Computed values

Within HSE, the As(Te) defect (site 2 of 3) in Hg1 In4 Te3 [P2/c, #13] (substitution level 1/12) is found to have a density of states N(E) averaged over approximately E_F ± 0.4 eV of 0.319 states/eV per atom.
Within HSE06+D3, WMoSe2Te2 [C2/m] is found to have an a of 27.83 Å, a length of lattice vector b of 3.376 Å, a c of 5.849 Å, a volumetric mass density of 8.568 g/cm^3, a mean nearest-neighbour distance of 2.575 Å and a conventional unit-cell parameter β of 102.1 °.
Within r²SCAN, a (001)-oriented In4 Ir1 La1 surface [Pmma, #51] (thickness t = 14.9 Å) is found to have a calculated energy gap of 0.00 eV.
A (11-20)-cut slab of NiF₃ (nickel(III) fluoride) (about 10 Å thick, with chlorine in place of the outermost fluorine) was studied in r²SCAN, where its ionization potential equals 6.51 eV.
Within LDA, the Cd(Tl) defect in I4 In2 Rb1 Tl1 [P2/m, #10] (substitution level 1/4) (remark: doubtful: it includes the strain energy of another functional's geometry) is found to have a substitutional energy of 1.53 eV.
eta-carbide-type Ti₃Cu₃O was studied in r²SCAN+rVV10, where its E_form equals -0.94 eV per atom.
Within BLYP, the neutral v(Ir) defect (site 2 of 3) in Ir3 Ru3 V2 [Pm, #6] (supercell size: 32 atoms) is found to have a density of states N(E) averaged over approximately E_F ± 0.4 eV of 0.976 states/eV per atom.
Bi1 Sc2 Te1 [C2/m, #12] was studied in LDA, where its calculated energy gap equals 0.00 eV.